DFT results

* Co2GaGe2 in P-3m1, no. 164: RPA@r²SCAN E_f -0.13 eV/atom
* Rh10NiPt in I4/mmm: DFT (PBEsol) E_f 0.00 eV/atom
* CuInSiSe4 in I-4, no. 82: MS0 E_f -0.42 eV/atom
* LuIn2GaN4 in P3m1: DFT (r2SCAN) E_f -0.59 eV/atom
* Ir2B in Pnnm, no. 58: DFT (PBEsol) E_f -0.03 eV/atom
* Zr3TiIn2C2 in P3m1, no. 156: r²SCAN+SOC E_f -0.83 eV/atom
* GaBP2 in P3m1, no. 156: hybrid DFT (HSE06) E_f -0.21 eV/atom
* MgLu3O in Pm-3m, no. 221: MACE-MPA-0 (machine-learned potential) E_f -1.25 eV/atom
* Mg3Y3CuSi2 in P-62m, no. 189: hybrid DFT (HSE06) (remark: doubtful: it includes the strain energy of another functional's geometry) E_f -0.59 eV/atom
* GaAsS4 in I-4, no. 82: optB88-vdW (remark: doubtful: it includes the strain energy of another functional's geometry) E_f -0.36 eV/atom
* Mo4RhPt3 in Amm2: OFR2 E_f -0.33 eV/atom
* ScLiSSe in R3m: PET-MAD-S 1.6 (machine-learned potential) E_f -1.90 eV/atom
* WCu3Al4 in Cmmm, no. 65: DFT-LDA (remark: doubtful: it includes the strain energy of another functional's geometry) E_f -0.15 eV/atom
* Sr2ScBiO6 in I4/m: DFT-LDA (remark: doubtful: it includes the strain energy of another functional's geometry) E_f -2.80 eV/atom
* ZrSn2S6 in C2/m, no. 12: rVV10 E_f -0.86 eV/atom
* Sc3BC3 in P4/mmm, no. 123: DFT (PBEsol) E_f -0.58 eV/atom
* TaAgAl in P4/nmm, no. 129: DFT (PBEsol) E_f -0.08 eV/atom
* B5N2P2As in I-4m2: BEEF-vdW E_f -0.09 eV/atom
* AuAsSe4 in P-1, no. 2: PET-OMat-S+D3(BJ) (machine-learned potential) E_f 0.11 eV/atom
* Cd2SiGePAs3 in P1, no. 1: DFT (r2SCAN) E_f -0.19 eV/atom
* KNa2TlCl4 in P2/m, no. 10: DFT (PBEsol) E_f -1.65 eV/atom
* Ba3SrH6Br2 in Cm, no. 8: DFT (PBEsol) E_f -1.06 eV/atom
* SrY2Se4 in Fd-3m, no. 227: WC (remark: doubtful: it includes the strain energy of another functional's geometry) E_f -1.97 eV/atom
* Bi2SO6 in Ccce, no. 68: DFT (r2SCAN) E_f -1.44 eV/atom